Simulation summary

Compound	Symmetry	System	Method	Remark	Result
cubic Y2O3	Ia-3	interstitial H, net spin 1 μB at charge 0 and 0 μB at charge -1, in a metastable form at charge 0	r²SCAN	one charge is never the lowest (negative U)	mass-weighted displacement ΔQ between charge states 0 and -1 2.81 amu^½ Å; maximum atomic displacement between charge states 0 and -1 0.15 Å
Si	-	Pt in an interstitial position, net spin moment: 1 μB for charge +1, 0 μB for charge 0	HSE06	-	mass-weighted displacement ΔQ between charge states +1 and 0 1.20 amu^½ Å; maximum atomic displacement between charge states +1 and 0 0.08 Å
near-interface N_O in an a-HfO2/a-InGaZn4O7 stack	-	site with 1 Ga and 3 Zn neighbors in amorphous InGaZn4O7, 2.9 Å away from interface 2	HSE06	one site in one model; the glass itself may hold the carrier; includes a wider rearrangement of the stack; not converged with the cell's size; its depth differs with its charge; this method missed its lab check; includes rebonding	mass-weighted displacement ΔQ between charge states +3 and -1 24.0 amu^½ Å
beta-Si3N4	-	Ge replacing Si paired with P replacing Si, net spin moment: 0 μB for charge +1, 1 μB for charge 0	HISS	one charge is never the lowest (negative U)	mass-weighted displacement ΔQ between charge states +1 and 0 2.45 amu^½ Å; maximum atomic displacement between charge states +1 and 0 0.23 Å
hexagonal La2O3	-	Fe replacing La, net spin moment: 7 μB for charge +2, 6 μB for charge +1	r²SCAN	the spin is unsure	mass-weighted displacement ΔQ between charge states +2 and +1 5.67 amu^½ Å; maximum atomic displacement between charge states +2 and +1 0.75 Å
monoclinic HfO2	P21/c	Sc on Hf's site next to a vacancy of O, on the O site with 3 Hf neighbours at a mean 2.08 Å, net spin 0 μB at charge +1 and 1 μB at charge 0, in a metastable form at charge 0	DD-r²SCAN	-	mass-weighted displacement ΔQ between charge states +1 and 0 3.30 amu^½ Å; maximum atomic displacement between charge states +1 and 0 0.26 Å
ordered Hf0.5Zr0.5O2	Pc, No. 7	N in an interstitial position, total spin moment of 0 μB in the +3 charge state and 1 μB in the +2 charge state, with a metastable structure in the +3 charge state	DD-r²SCAN	-	mass-weighted displacement ΔQ between charge states +3 and +2 2.81 amu^½ Å; maximum atomic displacement between charge states +3 and +2 0.33 Å
interstitial O near the interface of ZrO2/SiO2 on Si(001)	-	2.4 Å into the amorphous SiO2 from interface 3, the second interface of SiO2 with ZrO2, bonded to 2 Si at charge 0, bonded to 2 Si at charge -2	HSE06	one site in one model; one charge is only metastable; the defect moves or rebonds away from this site; not converged with the cell's size; this method missed its lab check; includes rebonding	mass-weighted displacement ΔQ between charge states 0 and -1 6.8 amu^½ Å
quartz-type GeO2	-	F replacing O, net spin moment: 0 μB for charge +1, 1 μB for charge 0	HSE06	one charge is never the lowest (negative U)	mass-weighted displacement ΔQ between charge states +1 and 0 6.32 amu^½ Å; maximum atomic displacement between charge states +1 and 0 0.74 Å
InGaZnO4	P2/m	Ga on Zn's site next to W on In's site, with its cations ordered, on the In site with 6 O neighbours at a mean 2.19 Å, net spin 1 μB at charge +3 and 2 μB at charge +2	HSE06	the pair isn't bound at some charges	mass-weighted displacement ΔQ between charge states +3 and +2 2.00 amu^½ Å; maximum atomic displacement between charge states +3 and +2 0.15 Å
monoclinic Ga2O3	-	Zr replacing Ga paired with a missing Ga atom, Ga sites with 4 O ligands, mean bond length 1.84 Å, and 4 O ligands, mean bond length 1.84 Å, net spin moment 1 μB when the charge is -1 and 0 μB when it is -2, metastable geometry at charge -1	HSE06	it has rearranged away from the named sites; one charge is never the lowest (negative U)	mass-weighted displacement ΔQ between charge states -1 and -2 2.64 amu^½ Å; maximum atomic displacement between charge states -1 and -2 0.14 Å
interstitial O atom in the vicinity of the a-Al2O3/a-InGaZnO4 interface	-	interface 2, 6.0 Å deep in a-InGaZnO4, charge +2 bonded to 2 O, charge -2 bonded to 1 Ga + 3 In + 1 Zn	HSE06	one site in one model; a metastable level; the glass itself may hold the carrier; the defect moves or rebonds away from this site; this method missed its lab check; includes rebonding	mass-weighted displacement ΔQ between charge states 0 and -1 21.7 amu^½ Å